## Cl–Si(100)(2×1) with one Si–Cl bond per dimer atom, surface Si atom (bonded to 3 Si, and to Cl of the adsorbate; 3.1 Å below the adsorbate-free surface's top heavy atom) beside reacted ClF3 (split into Cl (on Si) and 3 × F (on Si)), adsorption density 0.85 nm⁻²
r²SCAN ΔSCF on r²SCAN+rVV10 geometries results
remark: other products may be lower
core-level Si 2p3/2 binding energy (from the vacuum level of the adsorbate-free surface, calibrated to one measured line): 105.73 eV
core-level Si 2p3/2 binding-energy shift (relative to the substrate's own line): 0.80 eV
initial-state part of the Si 2p3/2 shift (relative to the substrate's own line): 0.66 eV
final-state (screening) part of the Si 2p3/2 shift (relative to the substrate's own line): 0.14 eV